rev-vdW-DF2 predicts that an ordered monolayer of the phosphonic acid C6H2F5O3P (R-PO(OH)2 → RPO3H* + ½ H2, R = pentafluorophenyl) on clean tungsten (110) surface (2-molecule cell, 3.54 molecules/nm²) (remark: this kind of calculation missed its lab check; such changes were mostly too negative) has a ΔWF upon coating of -1.17 eV.
PBEsol on rescaled r²SCAN geometries predicts that the Ti_Ru-O_i pair in Ru in P6₃/mmc, hexagonal (supercell, N_sites = 96) (remark: not checked against measurements; only an order of magnitude, with no vibrational entropy) has a base-10 logarithm of the mass-action constant for pair formation at 100 °C (dilute solution, concentrations per host atom) of 14.5 and a base-10 logarithm of the mass-action constant for pair formation at 400 °C (dilute solution, concentrations per host atom) of 8.3.
rev-vdW-DF2 gives an adatom of oxygen on the RuAl(110) surface terminated by a mixed aluminum–ruthenium layer (weakest-bound O at 10.5 atoms/nm² (8/cell), most stable site, others still adsorbed) a maximum host-atom displacement induced by all O atoms in the cell of 0.38 Å and a host-lattice strain energy per cell due to all O atoms of 0.94 eV.
HSE06-D3(BJ)//r²SCAN+rVV10 gives the reaction O-H* + O-Zr(NEt2)3* → (O)2Zr(NEt2)2* + HNEt2 (later ligand exchange; following O-H* + Zr(NEt2)4 → O-Zr(NEt2)3* + HNEt2; the grafted Zr is bonded to one O of the surface) on amorphous SiO2 with 4.1 OH per nm² (1.45 nm² cell) (remark: not checked against measurements; one patch of a glass that a learned potential made) a best-site reaction energy to the separated products of -0.21 eV.